Calculated properties

1. cubic Bi4Pt4O13 (space group F-43m, cubic), (110)-oriented surface: r2SCAN work function φ 4.8 eV
2. tetragonal Pd6ZnBi (space group P4/mmm, tetragonal), (113)-oriented surface: r2SCAN work function φ 4.6 eV
3. rhombohedral Sc4Zr5 (space group R-3m, rhombohedral), (01-18)-oriented surface: r2SCAN work function φ 3.6 eV
4. rhombohedral NbMo2C2 (space group R-3m, rhombohedral), (01-15)-oriented surface: r2SCAN work function φ 4.1 eV
5. PdGa (space group P213), (110) surface: r2SCAN work function φ 4.7 eV
6. monoclinic LaAsO (space group P2_1/m, monoclinic), (101)-oriented surface: r2SCAN work function φ 2.5 eV
7. tetragonal Na4Au2O (space group P4/nmm, tetragonal), (201)-oriented surface: r2SCAN work function φ 2.6 eV
8. rhombohedral V3W (space group R-3m, rhombohedral), (13-41)-oriented surface: PBEsol work function φ 4.3 eV
9. rhombohedral CrSi12As6 (space group R-3, rhombohedral), (01-15)-oriented surface: r2SCAN work function φ 4.8 eV
10. Y3MgN (space group Pm-3m), (211) surface: r2SCAN work function φ 3.0 eV
11. NbGe2 (space group Cmcm), (131) surface: r2SCAN work function φ 4.5 eV
12. SrRh2Sb2 (space group P4/nmm), (201) surface: r2SCAN work function φ 3.5 eV
13. trigonal BaPr2Se3 (space group P-3m1, trigonal), (10-12)-oriented surface: r²SCAN+rVV10 work function φ 2.2 eV
14. rhombohedral Pt3B2 (space group R-3c, rhombohedral), (0001)-oriented surface: r2SCAN work function φ 5.2 eV
15. orthorhombic TlBaAg2Cu2Se4 (space group Cmm2, orthorhombic), (010)-oriented surface: r2SCAN work function φ 3.0 eV
16. tetragonal LaAlO (space group P4/nmm, tetragonal), (101)-oriented surface: r2SCAN work function φ 2.3 eV
17. NaAg2 (space group Fd-3m), (100) surface: r2SCAN work function φ 3.5 eV
18. hexagonal ZrRu2 (space group P6_3/mmc, hexagonal), (11-20)-oriented surface: r2SCAN work function φ 4.2 eV
19. tetragonal LiTiO2 (space group I4_1/amd, tetragonal), (001)-oriented surface: r2SCAN work function φ 2.3 eV
20. orthorhombic W5Mo (space group Cmmm, orthorhombic), (131)-oriented surface: r²SCAN+rVV10 work function φ 4.9 eV
21. trigonal SnTe2 (space group P-3m1, trigonal), (0001)-oriented surface: r²SCAN+rVV10 work function φ 5.4 eV
22. tetragonal IrV2O6 (space group P4_2/mnm, tetragonal), (101)-oriented surface: r2SCAN work function φ 6.7 eV
23. rhombohedral Cu2GaO4 (space group R-3m, rhombohedral), (10-11)-oriented surface: r2SCAN work function φ 5.7 eV
24. cubic Rh3In3Ge4 (space group Im-3m, cubic), (100)-oriented surface: r2SCAN work function φ 4.1 eV
25. trigonal Pd2Ga2Al (space group P-3m1, trigonal), (11-20)-oriented surface: r2SCAN work function φ 4.7 eV
26. orthorhombic RaAu (space group Pnma, orthorhombic), (211)-oriented surface: r2SCAN work function φ 2.4 eV
27. tetragonal LiHf3N4 (space group I4/mmm, tetragonal), (100)-oriented surface: r2SCAN work function φ 2.7 eV
28. In2Te (space group P-3m1), (01-11) surface: r²SCAN+rVV10 work function φ 3.8 eV
29. tetragonal TiTaRe2 (space group P4/mmm, tetragonal), (111)-oriented surface: r2SCAN work function φ 4.7 eV
30. cubic Sc3GeB (space group Pm-3m, cubic), (110)-oriented surface: r2SCAN work function φ 2.5 eV
31. δ-AuSn (space group P6_3/mmc, hexagonal), (20-21)-oriented surface: r2SCAN work function φ 4.4 eV
32. Al3Si2 (space group R-3m), (01-12) surface: r2SCAN work function φ 4.2 eV